Simulation summary

## 6-cation-layer rutile (P42/mnm) TiO2(110) slab in vacuum, 2×1 in-plane supercell, bare slab, 2 N replacing O plus 1 O vacancy in a 38 Å² cell, dopants one cation layer below the surface
LDA on r2SCAN+rVV10 geometries results
remark: the same calculation in r2SCAN+rVV10 missed its lab check
dopant segregation energy ΔE_seg from the middle of the film (negative when favoured): 0.043 eV per N

## a free-standing (100) film of 6 cation layers cut from polar orthorhombic (Pca21) HfO2, polar axis c, 1×2 cell, bare, doped with 1 N for O and 1 F for O per 51 Å² cell, dopants in the second cation layer
r2SCAN+rVV10 results
remark: this method missed its lab check; the doped film is only metastable; the doped film is only metastable with the dopants in the middle
dopant segregation energy ΔE_seg from the middle of the film (negative when favoured): -0.131 eV per N

## a free-standing (110) film of 6 cation layers cut from rutile (P42/mnm) GeO2, 2×1 cell, bare, doped with 2 N for O and 1 O vacancy per 36 Å² cell, dopants in the second cation layer
r2SCAN+rVV10 results
remark: this method missed its lab check
dopant segregation energy ΔE_seg from the middle of the film (negative when favoured): -0.239 eV per N

## a free-standing (001) film of 6 cation layers cut from monoclinic (P21/c) ZrO2, 2×1 cell, bare, doped with 2 N for O and 1 O vacancy per 54 Å² cell, dopants in the second cation layer
PBEsol on r2SCAN+rVV10 geometries results
remark: the same calculation in r2SCAN+rVV10 missed its lab check; includes a move of the O vacancy to the surface; the doped film is only metastable with the dopants in the middle
dopant segregation energy ΔE_seg from the middle of the film (negative when favoured): -0.211 eV per N